DFT results

Q: What does r2SCAN+D4 give for the Ga3NAs2(100) surface (Imm2) (3.7 Å thick layer)?
A: The E_vac − E_CBM is 3.45 eV.

Q: What does HSE06@PBE give for the (001) surface of CaZnF4 (I41/a) (11.0 Å film)?
A: The E_vac − E_CBM is 2.81 eV.

Q: What does HSE06@PBE give for a (110) slab of InAs (roughly 9 Å in thickness, outermost As sites occupied by Sb)?
A: The E_vac − E_CBM is 3.55 eV.

Q: What does DFT-PBEsol give for the theta-Al2O3(001) surface (10.9 Å thick layer)?
A: The E_vac − E_CBM is 3.79 eV.
In the lab, Al2O3 (phase not stated) shows an electron affinity of 1.92 eV.

Q: What does DFT-PBEsol give for the beta-Si3N4(0001) surface (P63/m) (7.3 Å thick layer)?
A: The E_vac − E_CBM is 3.93 eV.
When Si3N4 (amorphous) is measured, the electron affinity is 2.1 eV.

Q: What does DFT-PBEsol give for the InGaNSb(11-20) surface (P3m1) (3.9 Å thick layer)?
A: The E_vac − E_CBM is 3.59 eV.

Task: estimate the HSE06@PBE result for the (010) surface of Ge5STe4 (Cm) (4.1 Å film).
Answer: E_vac − E_CBM 3.80 eV

Task: estimate the DFT-PBE result for a (100) slab of MgGeO3 (approximately 11 Å thick, indexed in the unit cell of the ordered structure).
Answer: E_vac − E_CBM 4.56 eV